DFT results

FeMnSSe, 2D form, +2.4% in-plane uniaxial strain perpendicular to the shortest lattice vector / DFT-LDA (remark: doubtful) / electron work function: 4.72 eV
CrGeTe<sub>3</sub>, 2D form, -2.4% in-plane biaxial strain / GGA-PBEsol / electron work function: 4.54 eV
hafnium tantalum selenide (HfTaSe<sub>4</sub>), 2D form, +1% in-plane biaxial strain / WC / electron work function: 5.06 eV
nickel selenide (NiSe), 2D form, +2% in-plane biaxial strain / GGA-PBE / electron work function: 4.59 eV
zirconium tin selenide (ZrSnSe<sub>4</sub>), 2D form, +1.5% in-plane biaxial strain / revPBE / electron work function: 5.95 eV
Ni<sub>2</sub>SeTe, 2D form, ε = +2.4% along the shortest lattice translation, zero transverse strain / rSCAN (remark: doubtful) / electron work function: 5.07 eV
iron chloride (FeCl<sub>2</sub>), 2D form / GGA-PBE / electron work function: 5.43 eV
TaNbS2Se2, sheet / GGA-PBE / electron work function: 5.72 eV
bismuth niobium selenide (BiNbSe<sub>4</sub>), 2D form, -1.5% in-plane uniaxial strain perpendicular to the shortest lattice vector / DFT-LDA / electron work function: 5.75 eV
Ga, 2D form / GGA-PBEsol / electron work function: 4.15 eV
cadmium tin sulfide (CdSnS<sub>3</sub>), 2D form / r²SCAN (remark: doubtful) / electron work function: 6.87 eV
MoTiSe<sub>2</sub>Te<sub>2</sub>, 2D form / rVV10 (remark: doubtful) / electron work function: 4.95 eV
MoSTe, sheet / GGA-PBEsol / electron work function: 4.44 eV
GaAgSeTe, 2D form / rSCAN (remark: doubtful) / electron work function: 4.90 eV
palladium bromide (PdBr<sub>2</sub>), 2D form, fixed NiBr<sub>2</sub> cell / HSE (remark: doubtful: this k-mesh is coarse for a metal) / electron work function: 5.51 eV
cobalt oxide (CoO<sub>2</sub>), 2D form, +1.6% in-plane uniaxial strain perpendicular to the shortest lattice vector / DFT-LDA / electron work function: 7.95 eV
CeTe3, sheet / DFT-LDA / electron work function: 4.83 eV
molybdenum selenide (MoSe<sub>2</sub>), 2D form / GGA-PBE / electron work function: 4.52 eV
Sn<sub>2</sub>SeTe, 2D form, fixed Ge<sub>2</sub>SeTe cell / HSE03 (remark: doubtful: this k-mesh is coarse for a metal) / electron work function: 3.42 eV
MoReS4, sheet, +1.6% biaxial strain in its plane / GGA-PBE / electron work function: 4.39 eV
W3ReSe6Te2, nanosheet / GGA-PBEsol (remark: doubtful) / electron work function: 3.93 eV
Mn<sub>4</sub>Se<sub>3</sub>Te, 2D form, uniaxial ε = +0.75% along the shortest lattice translation / GGA-PBEsol (remark: doubtful) / electron work function: 4.18 eV
VMn<sub>2</sub>SbTe<sub>5</sub>, 2D form / GGA-PBE (remark: doubtful) / electron work function: 4.94 eV
molybdenum rhenium telluride (MoReTe<sub>4</sub>), 2D form / GGA-PBE / electron work function: 4.42 eV